Q: What does a mean-field microkinetic model on rev-vdW-DF2 (worse than guessing on published processes) give for Ru growth on Ru(10-11) by thermal ALD with alternating pulses of Ru(acac)2(CO)2 and O2 (doses: 10 Pa for 2 s then 100 Pa for 10 s, with 5 s purges, acac: acetylacetonate) (remark: this model missed its lab check; the precursor already loosens a ligand as it lands; the model has no sink for the precursor's carbon, so any that stays limits growth; saturation is unsure, as dense layers rebuild the surface; no growth of Ru, with solid RuO2 favoured; that may be false, as this functional puts deposition too far uphill)?
A: The net number of Ru atoms deposited per unit area per cycle at 100 °C is 0.00 atoms/nm².